Simulation summary

(101) surface of α-cristobalite SiO2 with a single-silanol density of 4.9 nm⁻², Si atom (in Cl4Si2; bonded to 3 Cl and Si) of the adsorbed product of the step O-Si(SiCl3)Cl2* + H → O-Si(SiCl3)Cl* + HCl (earlier: Si2Cl6 binds at O-H and loses Cl as HCl; SiCl3 = trichlorosilyl), coverage 0.61 × 10¹⁴ cm⁻² by r²SCAN ΔSCF on r²SCAN+rVV10 geometries (remark: its lab check passed, but had no case like this; the product may have lower forms) -> Si 2p3/2 XPS binding energy referred to the vacuum level of the surface before adsorption and calibrated to a single measured peak 108.38 eV, silicon 2p3/2 core-electron binding energy shift (ΔCEBE) from the same level in the substrate -0.27 eV, Si 2p3/2 initial-state shift vs. the substrate line 0.67 eV, Si 2p3/2 final-state shift vs. the substrate line -0.94 eV
bare Si(100) p(2×2) surface with tilted dimers, surface Si atom (bonded to 3 Si, and to O of the adsorbate; 0.3 Å below the adsorbate-free surface's top heavy atom) beside reacted CF3COOH (split into C2F3O2 (on Si) and H (on Si)), coverage 0.85 × 10¹⁴ cm⁻² by HSE06 ΔSCF on r²SCAN+rVV10 geometries (remark: other products may be lower) -> Si 2p3/2 XPS binding energy referred to the vacuum level of the surface before adsorption and calibrated to a single measured peak 105.26 eV, silicon 2p3/2 core-electron binding energy shift (ΔCEBE) from the same level in the substrate 0.97 eV